Computed values

The band of the C-H stretch of CH3 bonded to N (the 2nd highest in wavenumber of 5 such; 4 modes per cell) at the reacting site after the step Hf(NMe2)4 → Hf(NMe2)3* + NMe2* on uncovered (0001) face of ruthenium (1.0 nm² cell) was studied in r2SCAN+rVV10 (remark: such values missed their lab check in r2SCAN+rVV10; the product may have lower forms), where its lower end of the band's harmonic frequency range equals 2944 cm⁻¹ and its harmonic vibrational frequency of the band's highest mode equals 2969 cm⁻¹. Within r2SCAN+rVV10, the band of the Ge-O stretch of OH bonded to Ge (2 modes per cell) at the reacting site before the step O-H* + Hf(NEtMe)4 → O-Hf(NEtMe)3* + HNEtMe on Ge(100)-2×1 saturated with one OH and one H per dimer (OH groups aligned on one side of the row) (1.3 nm² cell) is found to have a lower end of the band's harmonic frequency range of 641 cm⁻¹ and a harmonic vibrational frequency of the band's highest mode of 651 cm⁻¹. The band of the antisymmetric Zn-F stretch of F bonded to two Zn (mixed with the antisymmetric Zn-O stretch of O bonded to four Zn; the lower in wavenumber of 2 such; 4 modes per cell) on fluorinated wurtzite ZnO(10-10), with 11.9 F per nm² (1.3 nm² cell) was studied in r2SCAN+rVV10 (remark: such values missed their lab check in r2SCAN+rVV10; less sure, as it couples to atoms that were held), where its lower end of the band's harmonic frequency range equals 327 cm⁻¹ and its harmonic vibrational frequency of the band's highest mode equals 345 cm⁻¹. Within r2SCAN+rVV10, the band of the bend of OH bonded to Hf (2 modes per cell) at the reacting site after the step Hf-O-H* + SiH3(NiPr2) → Hf-O-SiH3* + HNiPr2 (earlier: HfCl4 binds at O-H and loses Cl as HCl, then H2O replaces the grafted group's Cl with OH, releasing HCl (three times)) on α-cristobalite SiO2(101) with 4.9 single silanols per nm² (1.6 nm² cell) (remark: such values missed their lab check in r2SCAN+rVV10; the product may have lower forms; less sure, as it couples to atoms that were held) is found to have a lower end of the band's harmonic frequency range of 626 cm⁻¹ and a harmonic vibrational frequency of the band's highest mode of 642 cm⁻¹.